DFT results

compound, case, method, Cu–Ge distance to the 4 nearest Ge neighbors [Å]
diamond-cubic Ge, "substitutional copper dopant (Cu_Ge), net charge -3 e", r²SCAN, 2.28